First-principles data

rev-vdW-DF2 gives Zn_Sn (6-fold site) in Sn₃RuLa (I4mm) (on 1 of 15 sublattice sites) a near-Fermi-level density of states (DOS, window half-width ≈ 0.4 eV) of 0.477 states/eV per atom.

DFT (r2SCAN) gives Zr_Al (6-fold site) in delta-Ni₂Al₃ (P3̄m1) (on 1 of 18 sublattice sites) a near-Fermi-level density of states (DOS, window half-width ≈ 0.4 eV) of 0.292 states/eV per atom.

DFT (r2SCAN) gives neutral V_Mo (site 1 of 6) in Mo₁₄NbTi (Cmmm) (32-atom supercell) a near-Fermi-level density of states (DOS, window half-width ≈ 0.4 eV) of 0.653 states/eV per atom.

DFT (r2SCAN) gives neutral V_Ti in Cu₂Ni₅Ti (I4/mmm) (32-atom supercell) (remark: doubtful) a net spin magnetization integrated over the cell of 5.015 Bohr magnetons.

PET-MAD-S 1.6 (machine-learned potential) predicts that Nb2VC2 (C2/m) (remark: without LO-TO splitting) has a highest Γ-point phonon frequency of 701 cm-1.

DFT (PBEsol) predicts that GaMnMg₂N₄ (Pmn2₁) has a total magnetic moment per atom of 0.25 μ_B/atom.

r2SCAN+rVV10 gives Ga_Al in B2 AlPd (Pm3̄m) (on 1 of 16 sublattice sites) a near-Fermi-level density of states (DOS, window half-width ≈ 0.4 eV) of 0.324 states/eV per atom.

hybrid DFT (HSE06) gives the (110) surface of Y3Ru2Au (P4/mmm) (12.0 Å film) a calculated E_g of 0.00 eV.

DFT (r2SCAN) gives Zn_Cu in sulvanite-type VCu₃Se₄ (on 1 of 12 sublattice sites) an energy of substitution of 0.02 eV.

DFT-LDA predicts that the (112̄0) surface plane of MnYCsBr₆ (P312) (film thickness 3.5 Å) has a maximum spin magnetic moment on a single atom of 4.254 Bohr magnetons.

DFT (PBEsol) predicts that Lu_Ba in NiBa₃O₄ (R3̄c) (on 1 of 12 sublattice sites) has a net spin magnetization integrated over the cell of 7 Bohr magnetons and a maximum spin magnetic moment on a single atom of 1.213 Bohr magnetons.

DFT (r2SCAN) gives Ti_Ni in B20 NiSi (P2₁3) (on 1 of 16 sublattice sites) an a-axis length of 4.497 Å, an average of the 7 shortest interatomic distances from the doping site of 2.468 Å and a relative change in mean atomic volume of 2.178 %.

DFT (PBEsol) predicts that neutral V_Sr in Ga₄CaSr (F4̄3m) (48-atom supercell, elemental reference states) has a defect formation energy of 1.70 eV.

DFT (PBEsol) gives the (10-10) surface of HfSnS2 (R-3m) (10.0 Å film) a surface formation energy of 0.99 J m⁻².

hybrid DFT (HSE06) gives S_Cl (site 2 of 2) in Cs₄Cl₃Br (Cmmm) (on 1 of 12 sublattice sites) an energy of substitution of 3.25 eV.

TM gives Fe4Co3Pd (I41/amd) a near-Fermi-level density of states (DOS, window half-width ≈ 0.4 eV) of 0.809 states/eV per atom, a spin polarisation of the electronic states near the Fermi level of -64.79 % and a maximum spin magnetic moment on a single atom of 2.824 Bohr magnetons.

DFT (PBEsol) predicts that Sn₂NiFeV₂ (I4̄2d) has an a-axis length of 5.759 Å, a c-axis lattice parameter of 11.50 Å, a theoretical density of 7.905 g/cm³, a mean nearest-neighbor separation of 2.454 Å and a smallest interatomic separation of 2.439 Å.

LDA (VWN) predicts that Be_Al in CsCl-type AlRu (with 12.5% beryllium) (remark: doubtful) has a near-Fermi-level density of states (DOS, window half-width ≈ 0.4 eV) of 0.822 states/eV per atom.

DFT (r2SCAN) predicts that the (100) surface plane of MnP-type RhAs (film thickness 14.1 Å) has a mean nearest-neighbor separation of 2.421 Å, a height difference between the highest and lowest nuclei in the film of 13.51 Å and a smallest interatomic separation of 2.376 Å.

DFT (PBEsol) gives Rh₂Cr (I4/mmm) (remark: without LO-TO splitting) a highest Γ-point phonon frequency of 284 cm-1.

r2SCAN+SOC gives neutral V_Ca (13-fold site) in AgPd₂Ca₃ (P4/mmm) (24-atom supercell) a near-Fermi-level density of states (DOS, window half-width ≈ 0.4 eV) of 0.360 states/eV per atom.

DFT (r2SCAN) predicts that the (100) surface plane of Ag₂GeTe₃ (Imm2) (film thickness 8.9 Å) has a mean nearest-neighbor separation of 2.612 Å, a height difference between the highest and lowest nuclei in the film of 7.370 Å and a smallest interatomic separation of 2.501 Å.

DFT (PBEsol) gives the (112̄0) surface plane of beta-USi₂ (film thickness 6.0 Å) a near-Fermi-level density of states (DOS, window half-width ≈ 0.2 eV) of 2.117 states/eV per atom, a spin polarisation of the electronic states near the Fermi level of 60.05 % and a maximum spin magnetic moment on a single atom of 1.746 Bohr magnetons.

DFT (PBEsol) gives neutral V_Pt in Cu₃AgPt (I4mm) (45-atom supercell, elemental reference states) a defect formation energy of 1.58 eV.

hybrid DFT (HSE06) gives GaAlNi₂Ca (F222) a near-Fermi-level density of states (DOS, window half-width ≈ 0.4 eV) of 0.386 states/eV per atom.

DFT (r2SCAN) predicts that NiPd₆Mn (P4/mmm) has an a-axis length of 3.863 Å.

hybrid DFT (HSE06) predicts that ZrHfCTe (P3̄m1) has a near-Fermi-level density of states (DOS, window half-width ≈ 0.4 eV) of 0.214 states/eV per atom.

DFT (PBEsol) gives B_N (next to 3 Hf and 3 Zr) in TiZr₄Hf₃N₈ (R3̄m) (on 1 of 16 sublattice sites) a near-Fermi-level density of states (DOS, window half-width ≈ 0.4 eV) of 0.328 states/eV per atom.

hybrid DFT (HSE06) predicts that a film, in (010) orientation, of In₂ZnPdPt₂Hf₃ (~13 Å slab cut parallel to {10-10} of the hexagonal parent structure, with Cd occupying the outermost In sites) has a near-Fermi-level density of states (DOS, window half-width ≈ 0.2 eV) of 0.566 states/eV per atom.

SCAN+rVV10 predicts that P_O (site 1 of 2) in Rh2O3(II)-type Al₂O₃ (on 1 of 24 sublattice sites) has a net spin magnetization integrated over the cell of 1 Bohr magnetons and a maximum spin magnetic moment on a single atom of 0.316 Bohr magnetons.

DFT-LDA predicts that the (010) surface plane of In₃Au₆Sb₂ (P2₁/c) (film thickness 11.3 Å) (remark: doubtful: it includes the strain energy of another functional's geometry) has a surface formation energy of 0.72 J m⁻².

mBEEF predicts that CuNiCa₂ (R3m) has a calculated E_g of 0.00 eV.